DFT results

TiPdP (Pnma) / r2SCAN meta-GGA / 11 component of the elastic stiffness tensor in Voigt notation: 229 GPa / 12 component of the elastic stiffness tensor in Voigt notation: 141 GPa / 13 component of the elastic stiffness tensor in Voigt notation: 124 GPa / 22 component of the elastic stiffness tensor in Voigt notation: 219 GPa / 23 component of the elastic stiffness tensor in Voigt notation: 137 GPa / 33 component of the elastic stiffness tensor in Voigt notation: 292 GPa
La4Au2N (I4/mmm) / r2SCAN meta-GGA / 11 component of the elastic stiffness tensor in Voigt notation: 105 GPa / 12 component of the elastic stiffness tensor in Voigt notation: 39.0 GPa / 13 component of the elastic stiffness tensor in Voigt notation: 59.7 GPa / 33 component of the elastic stiffness tensor in Voigt notation: 120 GPa / 44 component of the elastic stiffness tensor in Voigt notation: 15.6 GPa / 66 component of the elastic stiffness tensor in Voigt notation: 27.1 GPa
CaCu5P2 (Immm) / r2SCAN meta-GGA / 11 component of the elastic stiffness tensor in Voigt notation: 171 GPa / 12 component of the elastic stiffness tensor in Voigt notation: 64.0 GPa / 13 component of the elastic stiffness tensor in Voigt notation: 76.5 GPa / 22 component of the elastic stiffness tensor in Voigt notation: 240 GPa / 23 component of the elastic stiffness tensor in Voigt notation: 68.7 GPa / 33 component of the elastic stiffness tensor in Voigt notation: 201 GPa
C6H4N6O8Pb3 (C2/c) / r²SCAN+rVV10 / 44 component of the elastic stiffness tensor in Voigt notation: 6.9 GPa / 55 component of the elastic stiffness tensor in Voigt notation: 23.6 GPa / 66 component of the elastic stiffness tensor in Voigt notation: 9.3 GPa / 15 component of the elastic stiffness tensor in Voigt notation: 10.2 GPa / 25 component of the elastic stiffness tensor in Voigt notation: 1.3 GPa / 35 component of the elastic stiffness tensor in Voigt notation: 1.1 GPa